Task: estimate the RPBE on r2SCAN geometries result for Li diffusing by the vacancy mechanism in MoC (P-6m2) (substitutional on the Mo site, paired with a Mo vacancy, chemical potentials limited by the elemental phases or spontaneous vacancy formation, competing compounds neglected) (remark: the same calculation in r2SCAN missed its lab check; diffusion in real samples may be far faster).
Answer: Ea for diffusion, equilibrium cv, Mo-rich 7.56 eV and Ea for diffusion, equilibrium cv, C-rich 7.19 eV

Task: estimate the r²SCAN result for vanadium diffusing by the vacancy mechanism in AlSc (Pm-3m) (substitutional on the Al site, paired with an Al vacancy, chemical potentials limited by the elemental phases or spontaneous vacancy formation, competing compounds neglected) (remark: this method missed its lab check; the whole cell distorts, so it may depend on the cell's size; an upper bound; diffusion in real samples may be far faster).
Answer: Ea for diffusion, equilibrium cv, Sc-rich 3.43 eV and Ea for diffusion, equilibrium cv, Al-rich 4.42 eV

Q: What does RPBE on r2SCAN geometries give for In diffusing by the vacancy mechanism in HfC (Fm-3m) (substitutional on the C site, paired with a C vacancy, chemical potentials limited by the elemental phases or spontaneous vacancy formation, competing compounds neglected) (remark: the same calculation in r2SCAN missed its lab check; diffusion in real samples may be far faster)?
A: The Ea for diffusion, equilibrium cv, Hf-rich is 3.31 eV and the Ea for diffusion, equilibrium cv, C-rich is 4.43 eV.

Q: What does PBEsol on r2SCAN geometries give for Ga diffusing by the vacancy mechanism in Al2Au (Fm-3m) (substitutional on the Al site, paired with an Al vacancy, chemical potentials limited by the elemental phases or spontaneous vacancy formation, competing compounds neglected) (remark: the same calculation in r2SCAN missed its lab check; diffusion in real samples may be far faster)?
A: The Ea for diffusion, equilibrium cv, Au-rich is 2.13 eV and the Ea for diffusion, equilibrium cv, Al-rich is 2.81 eV.

Task: estimate the optB86b-vdW on r2SCAN geometries result for Pd migration by the vacancy mechanism in VN (P-6m2) (on V's site, paired with a vacancy of V, rich limits set by the pure elements or spontaneous vacancies, ignoring other compounds) (remark: the same calculation in r2SCAN missed its lab check; a structure wasn't relaxed in its final electronic state; diffusion in real samples may be far faster).
Answer: Ea for diffusion, equilibrium cv, V-rich 7.03 eV and Ea for diffusion, equilibrium cv, N-rich 4.30 eV

Q: What does optB86b-vdW on r2SCAN geometries give for Rh diffusing by the vacancy mechanism in NiSi (Pnma) (solute Rh substituted for Si plus an Si vacancy as the starting pair, whose minimum-energy configuration has Rh on the Ni site, b < a < c, rich conditions bounded by the pure elements or by vacancies forming spontaneously, ignoring competing phases) (remark: the same calculation in r2SCAN missed its lab check; may not be converged with the cell's size; an upper bound; diffusion in real samples may be far faster)?
A: The Ea for diffusion, equilibrium cv, Ni-rich is 1.39 eV and the Ea for diffusion, equilibrium cv, Si-rich is 2.37 eV.

Task: estimate the r²SCAN result for Co diffusing by the vacancy mechanism in Al2Cu (I4/mcm) (solute Co substituted for Al plus an Al vacancy as the starting pair, whose minimum-energy configuration has Co on the Cu site, rich conditions bounded by the pure elements or by vacancies forming spontaneously, ignoring competing phases) (remark: this method missed its lab check; diffusion in real samples may be far faster).
Answer: Ea for diffusion, equilibrium cv, Cu-rich 1.81 eV and Ea for diffusion, equilibrium cv, Al-rich 2.05 eV

Task: estimate the PBEsol on r2SCAN geometries result for Mo migration by the vacancy mechanism in Ti3SiC2 (P63/mmc) (on Si's site, paired with a vacancy of Si) (remark: the same calculation in r2SCAN missed its lab check; diffusion in real samples may be far faster).
Answer: equilibrium-vacancy diffusion activation energy with μ_Si set to bulk Si 3.34 eV

Task: estimate the r²SCAN result for La diffusing by the vacancy mechanism in HfN (Fm-3m) (substitutional on the Hf site, paired with a Hf vacancy, chemical potentials limited by the elemental phases or spontaneous vacancy formation, competing compounds neglected) (remark: this method missed its lab check; diffusion in real samples may be far faster).
Answer: Ea for diffusion, equilibrium cv, Hf-rich 5.31 eV and Ea for diffusion, equilibrium cv, N-rich 4.43 eV

Q: What does RPBE on r2SCAN geometries give for Zn diffusing by the vacancy mechanism in TiSi2 (Cmcm) (substituting for Si, with an Si vacancy partner, cell setting a < c < b, rich conditions bounded by the elemental phases or by spontaneous vacancy formation, other compounds neglected) (remark: the same calculation in r2SCAN missed its lab check; diffusion in real samples may be far faster)?
A: The Ea for diffusion, equilibrium cv, Ti-rich is 0.86 eV and the Ea for diffusion, equilibrium cv, Si-rich is 1.54 eV.

Task: estimate the r²SCAN result for Ca diffusing by the vacancy mechanism in MoN (Pnma) (on the Mo site, paired with a V_Mo, axes b < c < a, rich limits from the pure elements or spontaneous vacancy formation, competing phases ignored) (remark: this method missed its lab check; the perfect host can distort, which makes this less sure; a structure wasn't relaxed in its final electronic state; diffusion in real samples may be far faster).
Answer: Ea for diffusion, equilibrium cv, Mo-rich 3.48 eV and Ea for diffusion, equilibrium cv, N-rich 2.45 eV

Q: What does PBEsol on r2SCAN geometries give for Ge migration by the vacancy mechanism in WC (P-6m2) (on C's site, paired with a vacancy of C, rich limits set by the pure elements or spontaneous vacancies, ignoring other compounds) (remark: the same calculation in r2SCAN missed its lab check; diffusion in real samples may be far faster)?
A: The Ea for diffusion, equilibrium cv, W-rich is 5.49 eV and the Ea for diffusion, equilibrium cv, C-rich is 5.98 eV.

Q: What does r²SCAN give for Y diffusing by the vacancy mechanism in IrSi (Pnma) (Ir sublattice, paired with V_Ir, lattice parameters b < a < c, rich limits at the elemental references or the onset of spontaneous vacancy formation, other compounds not considered) (remark: this method missed its lab check; the whole cell distorts, so it may depend on the cell's size; an upper bound; diffusion in real samples may be far faster)?
A: The Ea for diffusion, equilibrium cv, Ir-rich is 3.49 eV and the Ea for diffusion, equilibrium cv, Si-rich is 2.03 eV.

Task: estimate the RPBE on r2SCAN geometries result for Au diffusing by the vacancy mechanism in ZrC (Fm-3m) (substitutional on the C site, paired with a C vacancy, chemical potentials limited by the elemental phases or spontaneous vacancy formation, competing compounds neglected) (remark: the same calculation in r2SCAN missed its lab check; diffusion in real samples may be far faster).
Answer: Ea for diffusion, equilibrium cv, Zr-rich 3.11 eV and Ea for diffusion, equilibrium cv, C-rich 3.99 eV

Task: estimate the optB86b-vdW on r2SCAN geometries result for Os migration by the vacancy mechanism in NiAl (Pm-3m) (on Ni's site, paired with a vacancy of Ni, rich limits set by the pure elements or spontaneous vacancies, ignoring other compounds) (remark: the same calculation in r2SCAN missed its lab check; diffusion in real samples may be far faster).
Answer: Ea for diffusion, equilibrium cv, Ni-rich 4.67 eV and Ea for diffusion, equilibrium cv, Al-rich 3.61 eV

Q: What does PBEsol on r2SCAN geometries give for Os diffusing by the vacancy mechanism in Zr (P63/mmc) (substitutional on the Zr site, paired with V_Zr) (remark: the same calculation in r2SCAN missed its lab check on differences between solutes)?
A: The activation energy of diffusion with equilibrium vacancies is 2.99 eV and the Ea for diffusion at constant cv is 0.81 eV.

Task: estimate the r²SCAN result for Sc diffusing by the vacancy mechanism in AlOs (Pm-3m) (substitutional on the Al site, paired with an Al vacancy, chemical potentials limited by the elemental phases or spontaneous vacancy formation, competing compounds neglected) (remark: this method missed its lab check; an upper bound; diffusion in real samples may be far faster).
Answer: Ea for diffusion, equilibrium cv, Os-rich 6.19 eV and Ea for diffusion, equilibrium cv, Al-rich 7.08 eV

Q: What does PBEsol on r2SCAN geometries give for Au diffusing by the vacancy mechanism in TaTiN2 (I41/amd) (ordered-alloy cell, substitutional defect at N as a complex with a N monovacancy) (remark: the same calculation in r2SCAN missed its lab check; diffusion in real samples may be far faster)?
A: The equilibrium-vacancy diffusion activation energy with the chemical potential set by N2 is 4.84 eV.

Task: estimate the r²SCAN result for Cr diffusing by the vacancy mechanism in AlTi2C (P63/mmc) (substitutional on the Al site, paired with V_Al) (remark: this method missed its lab check; diffusion in real samples may be far faster).
Answer: equilibrium-vacancy diffusion activation energy with μ_Al set to bulk Al 3.80 eV

Q: What does optB86b-vdW on r2SCAN geometries give for Y diffusing by the vacancy mechanism in TiN (Fm-3m) (substitutional on the Ti site, paired with a Ti vacancy, chemical potentials limited by the elemental phases or spontaneous vacancy formation, competing compounds neglected) (remark: the same calculation in r2SCAN missed its lab check; diffusion in real samples may be far faster)?
A: The Ea for diffusion, equilibrium cv, Ti-rich is 6.08 eV and the Ea for diffusion, equilibrium cv, N-rich is 3.57 eV.

Q: What does PBEsol on r2SCAN geometries give for Pd diffusing by the vacancy mechanism in V2N (P-31m) (substitutional on the V site, paired with a V vacancy, chemical potentials limited by the elemental phases or spontaneous vacancy formation, competing compounds neglected) (remark: the same calculation in r2SCAN missed its lab check; diffusion in real samples may be far faster)?
A: The Ea for diffusion, equilibrium cv, V-rich is 5.37 eV and the Ea for diffusion, equilibrium cv, N-rich is 3.69 eV.

Q: What does PBEsol on r2SCAN geometries give for Ca diffusing by the vacancy mechanism in Ru (P63/mmc) (substitutional on the Ru site, paired with V_Ru) (remark: the same calculation in r2SCAN missed its lab check on differences between solutes)?
A: The activation energy of diffusion with equilibrium vacancies is 4.56 eV and the Ea for diffusion at constant cv is 1.52 eV.

Q: What does r²SCAN give for Be diffusing by the vacancy mechanism in TaN (P-6m2) (substitutional on the N site, paired with a N vacancy, chemical potentials limited by the elemental phases or spontaneous vacancy formation, competing compounds neglected) (remark: this method missed its lab check; may not be converged with the cell's size; diffusion in real samples may be far faster)?
A: The Ea for diffusion, equilibrium cv, Ta-rich is 5.55 eV and the Ea for diffusion, equilibrium cv, N-rich is 8.20 eV.

Task: estimate the PBEsol on r2SCAN geometries result for Hf diffusing by the vacancy mechanism in ZrN (Fm-3m) (substitutional on the Zr site, paired with a Zr vacancy, chemical potentials limited by the elemental phases or spontaneous vacancy formation, competing compounds neglected) (remark: the same calculation in r2SCAN missed its lab check; diffusion in real samples may be far faster).
Answer: Ea for diffusion, equilibrium cv, Zr-rich 7.62 eV and Ea for diffusion, equilibrium cv, N-rich 4.64 eV

Q: What does r²SCAN give for Rh diffusing by the vacancy mechanism in TiC (Fm-3m) (substitutional on the Ti site, paired with a Ti vacancy, chemical potentials limited by the elemental phases or spontaneous vacancy formation, competing compounds neglected) (remark: this method missed its lab check; an upper bound; a lower path may be missing; diffusion in real samples may be far faster)?
A: The Ea for diffusion, equilibrium cv, Ti-rich is 9.57 eV and the Ea for diffusion, equilibrium cv, C-rich is 8.77 eV.

Task: estimate the RPBE on r2SCAN geometries result for Os diffusing by the vacancy mechanism in W2C (P-31m) (substitutional on the W site, paired with a W vacancy, chemical potentials limited by the elemental phases or spontaneous vacancy formation, competing compounds neglected) (remark: the same calculation in r2SCAN missed its lab check; diffusion in real samples may be far faster).
Answer: Ea for diffusion, equilibrium cv, W-rich 3.86 eV and Ea for diffusion, equilibrium cv, C-rich 3.81 eV